r2SCAN meta-GGA predicts that the (010) surface plane of Ga4InP3As2 (Cm) (4.0 Å film) has a valence band maximum below the vacuum level of 5.63 eV. DFT (PBEsol) predicts that L21 Co2FeGe (remark: doubtful) has an average DOS within approximately ±0.4 eV of the Fermi level of 0.742 states/eV per atom and a spin polarization ratio near the Fermi energy of -44.92 %. rVV10 gives a sheet of NbMoS4 (Cm) (2 layers) an average DOS within approximately ±0.2 eV of the Fermi level of 0.555 states/eV per atom. rev-vdW-DF2 gives a sheet of ordered GeS0.5Se0.5 (P21/m) (1 layer) an electron effective mass m* of 0.28 m₀. DFT (PBE) predicts that a (001) film of CoPd (about 9 Å thick ({311} on the underlying cubic axes), with Pt for the outermost Pd) has a magnetic moment of 1.16 Bohr magnetons per atom. optB88-vdW predicts that the (100) surface plane of IrLaGe3 (I4mm) (6.6 Å film) (remark: doubtful: it includes the strain energy of another functional's geometry) has a surface energy per unit area of 1.02 J m⁻². DFT (PBE) gives a neutral vacant aluminum site (site 3 of 5) in ordered AlP0.8As0.2 (R3m) (70-atom cell, from the pure elements) a defect formation enthalpy ΔH_f of 5.05 eV. rev-vdW-DF2 predicts that the (100) surface plane of AgIrSi2 (Pmn21) (7.1 Å film) has an average DOS within approximately ±0.2 eV of the Fermi level of 0.258 states/eV per atom. DFT-LDA gives a sheet of GaIn3Se3S (Pm) (1 layer) (remark: doubtful: it includes the strain energy of another functional's geometry) a formation energy per atom of -0.50 eV atom⁻¹. DFT-LDA gives a neutral Se vacancy in Ti2S3Se (P3m1) (24-atom cell, from the pure elements) (remark: doubtful: it includes the strain energy of another functional's geometry) a defect formation enthalpy ΔH_f of 2.58 eV. DFT (PBEsol) gives the (101) surface of Bi2O2Se (I4/mmm) (3.7 Å film) a valence band maximum below the vacuum level of 5.14 eV. When Bi2O2Se (I4/mmm) is measured, the ionisation energy is 5.1 eV (n-type, valence band level). DFT-LDA gives the (11-20) surface of GaAlN2 (P3m1) (9.5 Å film) (remark: doubtful: it includes the strain energy of another functional's geometry) a surface energy per unit area of 2.23 J m⁻². HSE06@PBE predicts that Al3Ga2NP4 (Cm) has a calculated minimum direct band gap of 1.976 eV. DFT-LDA gives a sheet of HfSnS2Se2 (Cm) (1 layer) an average DOS within approximately ±0.2 eV of the Fermi level of 0.189 states/eV per atom. HSE06@PBE predicts that the (10-10) surface plane of hexagonal zinc(II) selenide (13.8 Å film) has a calculated minimum direct band gap of 2.659 eV. As measured, bulk ZnSe (wurtzite, P63mc) has a band gap of 2.8 eV (300 K, direct). DFT (PBEsol) gives the (100) surface plane of GaAu (Pnma) (15.5 Å film) an average DOS within approximately ±0.2 eV of the Fermi level of 0.332 states/eV per atom.